Simulation summary

monoclinic Co$_2$Pd$_5$AuNi$_6$ (C2) / HSE06 (remark: doubtful: it includes the strain energy of another functional's geometry) / ΔE$_f$ -0.18 eV/atom
tetragonal Hf$_5$Bi$_4$ (I4/m) / PBEsol / ΔE$_f$ -0.20 eV/atom
orthorhombic AuSn (Pnma) / r2SCAN / ΔE$_f$ -0.10 eV/atom; vs experimental value: AuSn (hexagonal, P63/mmc): formation enthalpy = -30.5 kJ/mol (298 K)
monoclinic CuAg$_2$TaSSe$_3$ (Cm) / PET-OMat-S+D3(BJ) (machine-learned potential) / ΔE$_f$ -0.39 eV/atom
Sr2Ca2SiGe3N4 (Pm) / r2SCAN / ΔE$_f$ -0.77 eV/atom
rhombohedral Pt$_2$AuSn$_4$ (R$\bar{3}$m) / PBEsol / ΔE$_f$ -0.45 eV/atom
cubic MgZrNi$_2$ (Fm$\bar{3}$m) / BEEF-vdW / ΔE$_f$ -0.36 eV/atom
tetragonal Ta$_4$VMn$_5$ (P4/mmm) / PET-OMat-S (machine-learned potential) / ΔE$_f$ -0.27 eV/atom